First-principles data

At the N12 level, the (110) facet of Nb-W-Mo compound NbW2Mo4 (I4mm) (11.1 Å thick film) shows a work function Φ of 4.22 eV. At the rev-vdW-DF2 level, the (100) surface of BaAl2Sn2 (P4/nmm) (10.1 Å film) shows a work function Φ of 3.78 eV. At the r2SCAN+rVV10+SOC level, the (110) facet of V-Rh-Pt compound V3Rh2Pt (P4/mmm) (3.8 Å thick film) shows a work function Φ of 4.65 eV. According to HISS, the (110) facet of Cr-Ru-Zn compound CrRu2Zn (P4/mmm) (6.1 Å thick film) has a work function Φ of 4.99 eV.